Computed values

According to HSE06 on r2SCAN geometries, an interstitial sodium atom at a (110)-oriented antiphase boundary in cubic SiC in F-43m, no. 216 (with an in-plane translation away from the ideal structure, q = +1) (remark: not checked against measurements) has a segregation energy at the lowest-energy site in the fault (negative = bound) of -0.666 eV.
At the transition-state theory on HSE06-D3(BJ)//r2SCAN+rVV10 level, MoF6 adsorbed on amorphous HfO2 slab terminated by 6.7 F per nm² (1.19 nm² surface unit cell, gas-phase pressure of 10 Pa) (remark: not checked against measurements; includes a rearrangement of the surface; one patch of a glass that a learned potential made; the slab has a lower form) shows a log10 of the equilibrium fractional coverage by the intact molecule at 250 °C, ignoring reactions of -0.6.
According to HSE06, a native O interstitial (O_i) in rutile SnO2 in P42/mnm, no. 136 (charge +1, spin 1/2, about C1 symmetry, nucleus: Sn with 6 O at 1.96 to 2.10 Å, 2.09 Å from the atom with the most spin) has an atomic spin population (Voronoi partitioning) of 0.000 electrons, an atomic s spin population ρ_s (PAW sphere) of -0.001 electrons, a site-projected net spin of p character (PAW sphere) of -0.001 electrons, a d contribution to the site's PAW-sphere spin magnetisation of 0.002 electrons and a f-orbital spin population in the atom's PAW sphere of 0.001 electrons.
According to optB88-vdW//rev-vdW-DF2, the reaction 3/2 Ru(s) + O3(g) → 3/2 RuO2(s) (remark: not checked against measurements) has a reaction energy without zero-point or thermal corrections of -7.05 eV, a reaction free energy at 200 °C with each gas at 1 bar of -5.96 eV, a reaction free energy at 300 °C with each gas at 1 bar of -5.75 eV and a reaction free energy at 400 °C with each gas at 1 bar of -5.54 eV.
According to rev-vdW-DF2, the dissociation of adsorbed SiSiSi into adsorbed Si2 and Si on Ir(111) (remark: this method missed its lab check; an adsorbate's atoms are at most weakly bonded to each other; the barrier may be too low, as DFT didn't follow the whole path; a reactant or product has no intact minimum) has an energy barrier for the surface reaction from the adsorbed initial state of 0.42 eV.
According to RPBE//r2SCAN+rVV10, the reaction GeH2(g) + H* → GeH3* (insertion in a surface bond) at a surface Ge atom on H-covered Ge(110) (1.36 nm² cell) (remark: not checked against measurements) has an activation energy from the adsorbed state of 0.13 eV, a transition state energy with respect to the isolated reactants of -0.35 eV and a barrier for the reverse reaction of 1.29 eV.
At the rev-vdW-DF2 level, the reaction Rh(acac)(CO)* → Rh(CO)* + acac* on Si-terminated MnP-type RhSi(011) (axes b < a < c) (acac: acetylacetonate) (remark: this method missed its lab check) shows an energy barrier for the surface reaction from the adsorbed initial state of 1.03 eV.
At the harmonic transition-state theory on optB88-vdW//rev-vdW-DF2 level, the reaction RuCl(CO)3* → Ru(CO)3* + Cl* on Al-terminated RuAl(100) (remark: the same calculation in rev-vdW-DF2 missed its lab check on barriers) shows a decadic logarithm of the forward rate coefficient in s⁻¹ at 200 °C of 12.9, a decadic logarithm of the forward rate coefficient in s⁻¹ at 300 °C of 13.1, a decadic logarithm of the forward rate coefficient in s⁻¹ at 400 °C of 13.1 and a log₁₀(k_−1/s⁻¹), reverse step, per site with θ = 1 for each reacting adsorbate, T = 300 °C of -0.3.
According to scalar-relativistic PBE0, a pair of neutral Na and Rh atoms in vacuum (lowest electronic state found, relative to the separated-atom limit) (remark: not checked against measurements) has an interaction potential at an internuclear distance of 0.5 Å of 967.4 eV, an interaction potential at an internuclear distance of 0.6 Å of 538.1 eV, an interaction potential at an internuclear distance of 0.7 Å of 319.7 eV, an interaction potential at an internuclear distance of 0.8 Å of 199.6 eV, an interaction potential at an internuclear distance of 0.9 Å of 127.2 eV and an interaction potential at an internuclear distance of 1 Å of 80.99 eV.
According to r2SCAN+rVV10, tetragonal (P42/nmc) ZrO2 with La on 12.5% of the cation sites and compensating vacancies on 3.12% of the O sites, with the dopants filling adjacent cation planes in turn, normal to the polar phase's a axis (Zr28La4O62 supercell, cell shape and volume relaxed to zero stress) (remark: the tetragonal cell is distorted, and is tetragonal only on average) has a mean net Bader charge of La of 2.16 e, a mean net Bader charge of Zr of 2.69 e and a mean net Bader charge of O of -1.35 e.
At the r²SCAN level, an O atom (bonded to 4 In at 2.11 to 2.36 Å) in glassy In2O3 (undefected host, quenched structure no. 4) (remark: such values missed their lab check; a learned potential made the glass) shows a C_Q(¹⁷O) of -1.86 MHz and an asymmetry η_Q of the quadrupole coupling tensor of 0.32.
At the harmonic transition-state theory on rev-vdW-DF2 level, the dissociation of adsorbed WOF4 into adsorbed WOF3 and F on W(110) (remark: this method missed its lab check on barriers) shows a decadic logarithm of the forward rate coefficient in s⁻¹ at 200 °C of 11.4, a decadic logarithm of the forward rate coefficient in s⁻¹ at 300 °C of 11.7, a decadic logarithm of the forward rate coefficient in s⁻¹ at 400 °C of 11.9, a log₁₀(k_−1/s⁻¹), reverse step, per site with θ = 1 for each reacting adsorbate, T = 300 °C of 4.7 and a base-10 logarithm of the reactive sticking coefficient at 300 °C of 0.0.
According to rev-vdW-DF2, SiCl2N(C(CH3)(NCH(CH3)2))(CH(CH3)2) adsorbed on the Si-terminated CoSi2(111) surface (remark: this method missed its lab check) has a formation energy relative to CH4(g), NH3(g), SiH4(g), HCl(g) and H2(g) of 2.72 eV.
At the r2SCAN+rVV10//rev-vdW-DF2 level, the bond scission of adsorbed Si3H8 that gives SiH3SiH2* and SiH3* on the Si-terminated (10-12) surface of TaSi2 (remark: not checked against measurements) shows an energy change of the surface reaction, each species adsorbed on its own of -1.50 eV.
At the transition-state theory with Eckart tunneling on CCSD(T)//ωB97X-D3(BJ) level, gas-phase silyl group transfer between TiCl4 and Si2H6 producing Ti(SiH3)Cl3 and SiH3Cl (remark: not checked against measurements; its basis overbinds saddles with such heavy atoms, so the barrier is probably too low) shows a log10 of the high-pressure-limit rate constant (cm³ molecule⁻¹ s⁻¹) at 100 °C of -39.8, a log10 of the high-pressure-limit rate constant (cm³ molecule⁻¹ s⁻¹) at 200 °C of -34.3, a log10 of the high-pressure-limit rate constant (cm³ molecule⁻¹ s⁻¹) at 300 °C of -30.7 and a log10 of the high-pressure-limit rate constant (cm³ molecule⁻¹ s⁻¹) at 400 °C of -28.2.
At the r2SCAN+rVV10 level, N replacing a host O atom at the head-to-tail 90° domain wall lying in the (011) plane of orthorhombic HfO2 (Pca2_1, No. 29) (a twin that exchanges b and c, by the operation (a,c,b), charge -1, defect at (0.25, 0.75, 0.25) of the non-polar parent's cell, O site 3-fold in one domain and 4-fold in the other, one defect per 74 Å² of wall) shows a minimum N bond length at the lowest-energy domain-wall site of 2.05 Å, a N Bader charge at the energetically favoured wall site of -1.74 e, a minimum bond length at N in the domain where the defect is lowest in energy of 2.06 Å and a Bader atomic charge of N in the domain where it is most stable of -1.74 e.
According to HSE06 + one-dimensional multiphonon theory, an Au dopant on a Si site (AuSi) in β-Si3N4 (μ_tot(q = -1) = 0 μB, μ_tot(q = -2) = 1 μB, q = -1 in a metastable atomic configuration) (remark: a lower electronic state was found; from an extrapolated curve; other routes probably dominate; such values missed their lab check badly, and real capture can be far faster) has a direct non-radiative multiphonon capture cross-section for holes at 300 K, defect initially in charge state -2 of 7e-20 cm², a direct non-radiative multiphonon capture cross-section for holes at 150 K, defect initially in charge state -2 of 4.8e-20 cm², a direct non-radiative multiphonon capture cross-section for holes at 450 K, defect initially in charge state -2 of 1.5e-19 cm², a hole trapping coefficient at 300 K via direct multiphonon emission, trap charge state -2 prior to capture of 8.1e-13 cm³/s and a thermal activation energy of σ_p near 300 K, hole capture by the defect in charge state -2 of 0.03 eV.
At the HSE06 ΔSCF on r2SCAN+rVV10 geometries level, a surface O atom (bonded to H and Si, and to Hf of the adsorbate; level with the adsorbate-free surface's top heavy atom) beside the adsorbed product of the step Hf-O-H* + InMe3 → Hf-O-InMe2* + CH4 (earlier: HfCl4 binds at O-H and loses Cl as HCl, then H2O replaces the grafted group's Cl with OH, releasing HCl (three times)) on α-cristobalite SiO2(101) with 4.9 Q³ silanols/nm² (adsorption density 0.61 nm⁻²) (remark: its lab check passed, but had no case like this; the product may have lower forms) shows an O 1s core ionization energy (relative to the vacuum level of the surface with no adsorbate, calibrated using one experimental peak) of 539.49 eV and an O 1s relative binding energy (substrate line set to zero) of 1.54 eV.
At the rev-vdW-DF2 level, Ni(iPr-amd)2 adsorbed on Al/Ni-terminated NiAl(110) precovered with 7.3 CH3 per nm² (1.64 nm² cell, iPr-amd: N,N'-diisopropylacetamidinate) shows a net charge of the adsorbed species by Bader analysis of 0.06 e, a work function change upon adsorption, ΔΦ of -0.64 eV and a highest harmonic vibrational frequency of the adsorbate of 3074 1/cm.
At the r²SCAN level, P21/c HfO2 co-doped with 3.12% La and 3.12% Sc on the cation sublattice, charge-compensated by vacancies on 1.56% of O sites (zero stress, one Hf30LaScO63 special quasirandom structure (SQS)) shows a direction-averaged clamped-strain static permittivity of 18.1, a lowest eigenvalue of the clamped static dielectric tensor of 15.3, an intermediate principal static dielectric constant (strain-clamped) of 19.0 and a largest principal static dielectric constant at fixed strain of 20.1.
At the B3LYP-D4/C-PCM level, the first transition state for Si-N bond cleavage in the silicon nitride cluster model SiH(OH)2-NHSiH3 by HF in water (3 further explicit waters, etchant at 1 mol/L, associative path; at this point: Si-F forms) shows a length of the Si–N bond to the leaving group of 1.845 Å, a magnitude of the imaginary frequency ν‡ of 148 1/cm, an incipient Si–F bond length of 2.307 Å and a forming bond–leaving group bond angle of 74 °.
According to vdW-DF2, adsorption structure of ZrCl4 on bare, non-hydroxylated β-Mo2N(001) (adsorbed without dissociation, 0.69/nm²) (remark: the surface is metastable, as it has a lower form) has a shortest Zr-Mo bond length between adsorbate and surface of 3.04 Å.
At the rev-vdW-DF2 level, CH3CN adsorbed on Ni/Si-terminated NiSi(111) shows a minimum adsorbate–surface C–Si distance of 1.90 Å, a minimum adsorbate–surface C–Ni distance of 2.11 Å, a minimum adsorbate–surface N–Si distance of 1.77 Å, an internal C-H bond length of the adsorbate of 1.10 Å, an intramolecular C–C bond length of the adsorbed species of 1.51 Å and an internal C-N bond length of the adsorbate of 1.44 Å.
According to harmonic transition-state theory on RPBE//rev-vdW-DF2, the reaction Co(C2H5)Cl* → Co(C2H4)Cl* + H* on Al/Co-terminated CoAl(110) (remark: the program warned about an electronic state; the barrier may be too low, as DFT didn't follow the whole path) has a decadic logarithm of the forward rate coefficient in s⁻¹ at 200 °C of 3.6, a decadic logarithm of the forward rate coefficient in s⁻¹ at 300 °C of 4.9, a decadic logarithm of the forward rate coefficient in s⁻¹ at 400 °C of 5.9 and a log₁₀(k_−1/s⁻¹), reverse step, per site with θ = 1 for each reacting adsorbate, T = 300 °C of 6.3.